{"compound": "Sc2Au2Zn3", "space_group": "C2/m, #12", "system": "Vac_Sc× defect, pure-element reservoirs, 28-atom supercell", "method": "r2SCAN+SOC", "remark": "doubtful: it includes the strain energy of another functional's geometry", "formation energy [eV]": 2.93}
{"compound": "ScRhCoIn", "space_group": "F-43m", "system": "(110) surface, 6.6 Å film", "method": "r2SCAN", "remark": "doubtful", "density of states within about 0.2 eV of the Fermi level [states/eV per atom]": 0.649}
{"compound": "AlP3", "space_group": "R-3m, #166", "method": "PBEsol", "bulk modulus [GPa]": 80}
{"compound": "Rb2ZrBr6", "space_group": "I4/m, #87", "system": "Ar_i× defect, periodic cell with 36 atoms", "method": "r2SCAN", "largest shift of a host atom [Å]": 1.237}
{"compound": "RbNa5As2", "space_group": "Immm", "method": "MACE-MPA-0 (machine-learned potential)", "remark": "without LO-TO splitting", "highest zone-center phonon frequency [cm-1]": 242}
{"compound": "ullmannite-type IrSbSe", "space_group": "P2_13, #198", "system": "Fe_Ir defect, 1 out of 8", "method": "TASK", "net spin moment of the cell [μB]": 0.996, "largest spin moment on one atom [μB]": 1.901}
{"compound": "BaAg2ZnF8", "space_group": "P-1, #2", "method": "HSE06", "density of states within about 0.4 eV of the Fermi level [states/eV per atom]": 0.371}
{"compound": "MnPt2Al4", "space_group": "R-3m", "system": "(10-11) surface, 10.8 Å film", "method": "LDA", "work function [eV]": 4.55}